First-principles data

## silyl-transfer reaction CoCl<sub>2</sub> + SiHCl<sub>3</sub> → Co(SiCl<sub>3</sub>)Cl + HCl in the gas phase
transition-state theory with Eckart tunneling on r²SCAN-D4//ωB97X-D3(BJ) results
remark: not checked against measurements
base-10 logarithm of the limiting high-pressure rate constant k<sub>∞</sub> in cm³ molecule⁻¹ s⁻¹ at 100 °C: -28.9
base-10 logarithm of the limiting high-pressure rate constant k<sub>∞</sub> in cm³ molecule⁻¹ s⁻¹ at 200 °C: -24.8
base-10 logarithm of the limiting high-pressure rate constant k<sub>∞</sub> in cm³ molecule⁻¹ s⁻¹ at 300 °C: -22.4
base-10 logarithm of the limiting high-pressure rate constant k<sub>∞</sub> in cm³ molecule⁻¹ s⁻¹ at 400 °C: -20.8

## the gas-phase insertion MoCp2Cl2 + SiF2 → Mo(SiClF2)Cp2Cl
transition-state theory with Eckart tunneling on PBE0-D3(BJ)//ωB97X-D3(BJ) results
remark: the same calculation in ωB97M-V missed its lab check on rates; spin-contaminated; may be far slower at low pressure
base-10 logarithm of the limiting high-pressure rate constant k<sub>∞</sub> in cm³ molecule⁻¹ s⁻¹ at 100 °C: -17.7
base-10 logarithm of the limiting high-pressure rate constant k<sub>∞</sub> in cm³ molecule⁻¹ s⁻¹ at 200 °C: -17.4
base-10 logarithm of the limiting high-pressure rate constant k<sub>∞</sub> in cm³ molecule⁻¹ s⁻¹ at 300 °C: -17.1
base-10 logarithm of the limiting high-pressure rate constant k<sub>∞</sub> in cm³ molecule⁻¹ s⁻¹ at 400 °C: -16.8

## metathesis reaction InF<sub>3</sub> + GeH<sub>4</sub> → InHF<sub>2</sub> + GeH<sub>3</sub>F in the gas phase
transition-state theory with Eckart tunneling on r²SCAN-D4//ωB97X-D3(BJ) results
remark: not checked against measurements
base-10 logarithm of the limiting high-pressure rate constant k<sub>∞</sub> in cm³ molecule⁻¹ s⁻¹ at 100 °C: -13.9
base-10 logarithm of the limiting high-pressure rate constant k<sub>∞</sub> in cm³ molecule⁻¹ s⁻¹ at 200 °C: -13.6
base-10 logarithm of the limiting high-pressure rate constant k<sub>∞</sub> in cm³ molecule⁻¹ s⁻¹ at 300 °C: -13.4
base-10 logarithm of the limiting high-pressure rate constant k<sub>∞</sub> in cm³ molecule⁻¹ s⁻¹ at 400 °C: -13.2

## gas-phase proton-transfer reaction Pt(CH<sub>3</sub>O)Cl(CO)<sub>2</sub> + CH<sub>3</sub>OH → Pt(CH<sub>3</sub>O)<sub>2</sub>(CO)<sub>2</sub> + HCl
transition-state theory with Eckart tunneling on ωB97M-V//ωB97X-D3(BJ) results
remark: this method missed its lab check on rates; a lower saddle may exist
base-10 logarithm of the limiting high-pressure rate constant k<sub>∞</sub> in cm³ molecule⁻¹ s⁻¹ at 100 °C: -22.7
base-10 logarithm of the limiting high-pressure rate constant k<sub>∞</sub> in cm³ molecule⁻¹ s⁻¹ at 200 °C: -20.9
base-10 logarithm of the limiting high-pressure rate constant k<sub>∞</sub> in cm³ molecule⁻¹ s⁻¹ at 300 °C: -19.7
base-10 logarithm of the limiting high-pressure rate constant k<sub>∞</sub> in cm³ molecule⁻¹ s⁻¹ at 400 °C: -19.0

## gas-phase ligand exchange SiH(N(CH3)2)3 + Zn(C2H5)2 → SiH(CH2CH3)(N(CH3)2)2 + Zn(N(CH3)2)(C2H5)
transition-state theory with Eckart tunneling on ωB97M-V//ωB97X-D3(BJ) results
remark: not checked against measurements
base-10 logarithm of the limiting high-pressure rate constant k<sub>∞</sub> in cm³ molecule⁻¹ s⁻¹ at 100 °C: -29.7
base-10 logarithm of the limiting high-pressure rate constant k<sub>∞</sub> in cm³ molecule⁻¹ s⁻¹ at 200 °C: -27.1
base-10 logarithm of the limiting high-pressure rate constant k<sub>∞</sub> in cm³ molecule⁻¹ s⁻¹ at 300 °C: -25.3
base-10 logarithm of the limiting high-pressure rate constant k<sub>∞</sub> in cm³ molecule⁻¹ s⁻¹ at 400 °C: -24.0

## abstraction IrCl(CO)<sub>3</sub>(g) + CH<sub>3</sub>(g) → Ir(CO)<sub>3</sub>(g) + CH<sub>3</sub>Cl(g)
transition-state theory with Eckart tunneling on PBE0-D3(BJ)//ωB97X-D3(BJ) results
remark: not checked against measurements; strong spin-orbit coupling is left out
base-10 logarithm of the limiting high-pressure rate constant k<sub>∞</sub> in cm³ molecule⁻¹ s⁻¹ at 100 °C: -20.5
base-10 logarithm of the limiting high-pressure rate constant k<sub>∞</sub> in cm³ molecule⁻¹ s⁻¹ at 200 °C: -18.8
base-10 logarithm of the limiting high-pressure rate constant k<sub>∞</sub> in cm³ molecule⁻¹ s⁻¹ at 300 °C: -17.6
base-10 logarithm of the limiting high-pressure rate constant k<sub>∞</sub> in cm³ molecule⁻¹ s⁻¹ at 400 °C: -16.8

## gas-phase protolysis Pt(MeCp)(CH3)F2 + HF → Pt(MeCp)F3 + CH4
transition-state theory with Eckart tunneling on PBE0-D3(BJ)//ωB97X-D3(BJ) results
remark: the same calculation in ωB97M-V missed its lab check on rates
base-10 logarithm of the limiting high-pressure rate constant k<sub>∞</sub> in cm³ molecule⁻¹ s⁻¹ at 100 °C: -34.4
base-10 logarithm of the limiting high-pressure rate constant k<sub>∞</sub> in cm³ molecule⁻¹ s⁻¹ at 200 °C: -29.9
base-10 logarithm of the limiting high-pressure rate constant k<sub>∞</sub> in cm³ molecule⁻¹ s⁻¹ at 300 °C: -27.0
base-10 logarithm of the limiting high-pressure rate constant k<sub>∞</sub> in cm³ molecule⁻¹ s⁻¹ at 400 °C: -24.8

## gas-phase proton-transfer reaction TaF<sub>5</sub> + CH<sub>3</sub>CH<sub>2</sub>OH → Ta(CH<sub>3</sub>CH<sub>2</sub>O)F<sub>4</sub> + HF
transition-state theory with Eckart tunneling on CCSD(T)//ωB97X-D3(BJ) results
remark: the same calculation in ωB97M-V missed its lab check on rates; overstated, as the saddle lies below the reactants; its basis overbinds saddles with such heavy atoms, so the barrier is probably too low
base-10 logarithm of the limiting high-pressure rate constant k<sub>∞</sub> in cm³ molecule⁻¹ s⁻¹ at 100 °C: -12.3
base-10 logarithm of the limiting high-pressure rate constant k<sub>∞</sub> in cm³ molecule⁻¹ s⁻¹ at 200 °C: -12.8
base-10 logarithm of the limiting high-pressure rate constant k<sub>∞</sub> in cm³ molecule⁻¹ s⁻¹ at 300 °C: -13.1
base-10 logarithm of the limiting high-pressure rate constant k<sub>∞</sub> in cm³ molecule⁻¹ s⁻¹ at 400 °C: -13.3

## Al(N(CH<sub>3</sub>)<sub>2</sub>)3 + NH<sub>2</sub> → Al(CH<sub>3</sub>NCH<sub>2</sub>)(N(CH<sub>3</sub>)<sub>2</sub>)2 + NH<sub>3</sub> (gas-phase abstraction)
transition-state theory with Eckart tunneling on ωB97M-V//ωB97X-D3(BJ) results
remark: in ωB97M-V at 300 °C it's limited by collisions, so only an upper bound; overstated, as the saddle lies below the reactants
base-10 logarithm of the limiting high-pressure rate constant k<sub>∞</sub> in cm³ molecule⁻¹ s⁻¹ at 100 °C: -9.2
base-10 logarithm of the limiting high-pressure rate constant k<sub>∞</sub> in cm³ molecule⁻¹ s⁻¹ at 200 °C: -9.2
base-10 logarithm of the limiting high-pressure rate constant k<sub>∞</sub> in cm³ molecule⁻¹ s⁻¹ at 300 °C: -9.1
base-10 logarithm of the limiting high-pressure rate constant k<sub>∞</sub> in cm³ molecule⁻¹ s⁻¹ at 400 °C: -9.1

## gas-phase ligand exchange Pt(CH<sub>3</sub>)<sub>2</sub>(1,5-cyclooctadiene) + Al(CH<sub>3</sub>)<sub>2</sub>Cl → Pt(CH<sub>3</sub>)(1,5-cyclooctadiene)Cl + Al(CH<sub>3</sub>)<sub>3</sub>, cod: 1,5-cyclooctadiene
transition-state theory with Eckart tunneling on ωB97M-V//ωB97X-D3(BJ) results
remark: not checked against measurements; part of the path wasn't followed, so the barrier may be higher; overstated, as the saddle lies below the reactants
base-10 logarithm of the limiting high-pressure rate constant k<sub>∞</sub> in cm³ molecule⁻¹ s⁻¹ at 100 °C: -16.9
base-10 logarithm of the limiting high-pressure rate constant k<sub>∞</sub> in cm³ molecule⁻¹ s⁻¹ at 200 °C: -16.4
base-10 logarithm of the limiting high-pressure rate constant k<sub>∞</sub> in cm³ molecule⁻¹ s⁻¹ at 300 °C: -16.2
base-10 logarithm of the limiting high-pressure rate constant k<sub>∞</sub> in cm³ molecule⁻¹ s⁻¹ at 400 °C: -16.2

## the gas-phase abstraction ReF6 + CH3 → ReF5 + CH3F
transition-state theory with Eckart tunneling on PBE0-D3(BJ)//ωB97X-D3(BJ) results
remark: not checked against measurements; strong spin-orbit coupling is left out
base-10 logarithm of the limiting high-pressure rate constant k<sub>∞</sub> in cm³ molecule⁻¹ s⁻¹ at 100 °C: -11.3
base-10 logarithm of the limiting high-pressure rate constant k<sub>∞</sub> in cm³ molecule⁻¹ s⁻¹ at 200 °C: -11.4
base-10 logarithm of the limiting high-pressure rate constant k<sub>∞</sub> in cm³ molecule⁻¹ s⁻¹ at 300 °C: -11.5
base-10 logarithm of the limiting high-pressure rate constant k<sub>∞</sub> in cm³ molecule⁻¹ s⁻¹ at 400 °C: -11.5

## Ga(CH<sub>3</sub>CH)(C<sub>2</sub>H<sub>5</sub>)<sub>2</sub> + HF abstraction channel of the gas-phase F + Ga(C<sub>2</sub>H<sub>5</sub>)<sub>3</sub> reaction
transition-state theory with Eckart tunneling on PW6B95-D3(BJ)//ωB97X-D3(BJ) results
remark: in ωB97M-V at 300 °C it's limited by collisions, so only an upper bound; overstated, as the saddle lies below the reactants; the pair may be trapped as a complex
base-10 logarithm of the limiting high-pressure rate constant k<sub>∞</sub> in cm³ molecule⁻¹ s⁻¹ at 100 °C: -9.3
base-10 logarithm of the limiting high-pressure rate constant k<sub>∞</sub> in cm³ molecule⁻¹ s⁻¹ at 200 °C: -9.2
base-10 logarithm of the limiting high-pressure rate constant k<sub>∞</sub> in cm³ molecule⁻¹ s⁻¹ at 300 °C: -9.2
base-10 logarithm of the limiting high-pressure rate constant k<sub>∞</sub> in cm³ molecule⁻¹ s⁻¹ at 400 °C: -9.1